DFT results

crystal  symmetry  system  method  remark  result
CF2C(O)CHC(CF)O adsorbed on Al/Cu-terminated θ-CuAl2(101)  -  -  rev-vdW-DF2  this method missed its lab check  E_form using H2O, CH4, HF and H2 gases as references 8.09 eV
wurtzite AlN  P63mc  (B_Al–S_N) defect complex, charge 0, spin 1/2, about Cs symmetry, nucleus: Al with 4 N at 1.90 to 1.97 Å, 3.24 Å from the atom with the most spin  PBEsol on HSE06 geometries  this charge is never the stable one  e²qQ/h of ²⁷Al 2.91 MHz; N↑ − N↓ in the atom's Voronoi cell 0.028 electrons
(101) face of alpha-cristobalite SiO2 carrying 4.9 hydroxyls per square nanometre as single silanols  -  surface O atom (bonded to Si, and to V of the adsorbate; 0.3 Å below the adsorbate-free surface's top heavy atom) beside the adsorbed product of the step O-VO(OiPr)2* → O-VHO(OiPr)* + Me2C=O (earlier: VO(OiPr)3 binds at O-H and loses OiPr as iPrOH), coverage 0.61 per nm²  r²SCAN on r²SCAN+rVV10 geometries  the product may have lower forms  atoms-in-molecules (AIM) charge on O in the ground state -1.36 e; Q_Bader of O (final state, incl. core-hole charge) -0.81 e
amorphous gallium zinc oxide with an atomic Ga:Zn ratio of 2:1  -  Ga atom (bonded to 4 O; 3.73 Å from the defect) at an O vacancy holding one H (charge -1; as H on metal; the missing O was bonded to 3 Ga; nearest metals Ga at 1.2 Å, Ga at 1.8 Å, Ga at 2.8 Å, Ga at 2.9 Å and Zn at 3.5 Å)  DFT-r2SCAN  not checked against measurements; a learned potential made the glass; metals trap two of the electrons; without the cell's charged background, about 0.2 eV higher per unit of positive charge; with the core hole its sign may differ  Ga 1s binding energy shift in the initial-state approximation, relative to the Ga mean in the pristine film 0.03 eV; ΔEB(Ga 1s, initial state) with respect to the same site in the defect-free cell 0.12 eV